Simulation summary

We ran MACE-MPA-0 (machine-learned potential) on In3Al2BP6 (#156) (4.5 GPa) and found that its volume per atom is 21.0 Å3/atom.

We ran GFN1-xTB (tight binding) on Si5C (#69) and found that its volume per atom is 19.3 Å3/atom.

We ran PET-OMat-S (machine-learned potential) on Hg6S5Se (#21) and found that its volume per atom is 27.6 Å3/atom.

When Au3Ge (I4/mmm) is calculated with DFT-LDA, the volume per atom is 17.0 Å3/atom.

We ran HSE06+D3(BJ) on TiW3S4Se4 (#156) and found that its volume per atom is 18.1 Å3/atom.

When Re4Fe2PtNi3 (#99) is calculated with r2SCAN meta-GGA, the volume per atom is 12.8 Å3/atom.

We ran SevenNet-l3i5 (machine-learned potential) on CdHg2ZnS4 (#156) and found that its volume per atom is 25.1 Å3/atom.

When LiHTe (Pmc21) (+1.5% biaxial strain in the (100) plane) is calculated with DFT (PBEsol), the volume per atom is 22.6 Å3/atom.

We ran SOGGA on TiTaW4 (#216) and found that its volume per atom is 16.9 Å3/atom.

We ran N12 on Ba2Pd4As3Sb (#115) and found that its volume per atom is 21.1 Å3/atom.

We ran BEEF-vdW on Fe7Sn (#139) and found that its volume per atom is 12.8 Å3/atom.

When Ru2Ir9Co (P4/mmm) (at 1.5 GPa) is calculated with MACE-MPA-0 (machine-learned potential), the volume per atom is 14.1 Å3/atom.

When CSe2 (#60) is calculated with DFT-LDA, the volume per atom is 25.4 Å3/atom.

When Mg2Y6N (#225) is calculated with DFT (PBEsol), the volume per atom is 25.8 Å3/atom.

When Ta3Pd2 (#139) ((100) in-plane biaxial strain of +3%) is calculated with EAM (force field), the volume per atom is 17.5 Å3/atom.

When Mg2HfBiO6 (#146) is calculated with rMS-RPBEl, the volume per atom is 12.3 Å3/atom.

We ran SCAN on KPH (#1) and found that its volume per atom is 25.1 Å3/atom.

We ran DFT-LDA on PuPd2Si2 (#139) and found that its volume per atom is 16.2 Å3/atom.

When Na2TlNbO4 (I-42m) is calculated with DFT-LDA, the volume per atom is 15.5 Å3/atom.

When WAu3 (Pmmn) (+1.5% uniaxial strain along [010]) is calculated with AM05, the volume per atom is 16.4 Å3/atom.

We ran DFT (PBEsol) on PtCuAl6 (#123) (3 GPa) and found that its volume per atom is 14.6 Å3/atom.

When Y5Pb2O12 (#12) is calculated with BEEF-vdW, the volume per atom is 14.7 Å3/atom.

We ran HSE06 hybrid DFT on HgZn3S4 (P-43m) (P-43m order) and found that its volume per atom is 21.3 Å3/atom.

We ran HSE06 hybrid DFT on InAl5P2As4 (#156) (1.5 GPa) and found that its volume per atom is 22.5 Å3/atom.